Simulation summary

When AsBaPPd$_2$ (No. 123) (+3% isotropic strain within the (001) plane) is calculated with TPSS, the average DOS within approximately ±0.2 eV of the Fermi level is 0.320 states/eV per atom.
We ran WC on cobalt disilicide (CoSi$_2$) (No. 164) (under an applied pressure of 4 GPa) and found that its average DOS within approximately ±0.2 eV of the Fermi level is 0.517 states/eV per atom and its mean Fermi speed is 4.549 10⁵ m/s.
When CoCrGe$_2$ (No. 4) (-3% axial strain in the [001] direction) is calculated with PW91, the average DOS within approximately ±0.2 eV of the Fermi level is 0.729 states/eV per atom, the spin polarization around the Fermi energy is -13.54 % and the largest local spin magnetic moment μ$_{spin}$ is 0.831 μ_B.
When Ba$_2$O$_6$TaTi (No. 123) (-2.25% isotropic strain within the (001) plane) is calculated with PBE, the average DOS within approximately ±0.2 eV of the Fermi level is 0.228 states/eV per atom, the E$_{strained}$ − E$_{unstrained}$ is 16.73 meV/atom and the mean in-plane normal stress in the tension-positive convention is -8.958 GPa.
We ran WC on As$_2$Cu$_3$Pd (No. 115) and found that its average DOS within approximately ±0.2 eV of the Fermi level is 0.352 states/eV per atom.
When Ge$_2$NiPd$_2$Ru (No. 187) is calculated with r2SCAN, the average DOS within approximately ±0.2 eV of the Fermi level is 0.524 states/eV per atom.
We ran LAK on N$_2$NbZr (No. 123) (+1% axial strain in the [001] direction) and found that its average DOS within approximately ±0.2 eV of the Fermi level is 0.428 states/eV per atom.
When Ca2CuO2Cl2 (I4/mmm) is calculated with MS2, the average DOS within approximately ±0.2 eV of the Fermi level is 0.114 states/eV per atom.